crystal; case; method; remark; U_eff [eV]
N on O's site in amorphous InGaZnO4; at an O site originally bonded to Ga at 1.82 Å, In at 2.10 Å, In at 2.11 Å; HSE06 (relaxed in HSE06); "a learned potential made the glass; not checked against measurements, and a related check on crystals missed; one site in one model"; 1.20